We ran LDA on MgLaCu$_{2}$Ga$_{2}$ [C2/m] and found that its density of states within about 0.4 eV of the Fermi energy is 0.548 states/eV per atom.
When B replacing C (BC) (next to 6 Ti) in Ti$_{2}$Mo$_{2}$C$_{3}$ [R$\bar{3}$m] (1 of 12 replaced) is calculated with mBEEF, the density of states within about 0.4 eV of the Fermi energy is 0.316 states/eV per atom.
When Hf$_{3}$Si$_{2}$ [P4/mbm] is calculated with SOGGA, the density of states within about 0.4 eV of the Fermi energy is 0.645 states/eV per atom.
When neutral antisite W on the Ta sublattice (WTa) (site 3 of 3) in Ti$_{5}$Ta$_{5}$W$_{2}$ [C2/m] (36 atoms/cell) is calculated with r2SCAN+SOC, the density of states within about 0.4 eV of the Fermi energy is 1.245 states/eV per atom.